First-principles data

PBEsol ΔSCF on r²SCAN+rVV10 geometries gives a surface Cu atom (bonded to 9 Cu, and to O of the adsorbate; level with the adsorbate-free surface's top heavy atom; one of 3 alike) beside intact adsorbed SO2 on uncovered (111) face of copper (surface concentration Γ = 1.14 nm⁻²) a BE(Cu 2p3/2) relative to the Fermi edge with single-line experimental calibration of 932.51 eV and a binding energy offset of the copper 2p3/2 photoemission peak from the substrate's own peak of -0.30 eV.